Computed values

With Meep, on r2SCAN, we obtain for CrTe4Ti2 [C2/m, No. 12] a 248 nm extinction ratio as a wire-grid polarizer of 29.6 dB and a wire-grid transmittance T at λ = 248 nm of 44 %.
Calculations on LaPd4Y [F-43m, No. 216] with r²SCAN yield a volume of 19.4 Å³ per atom.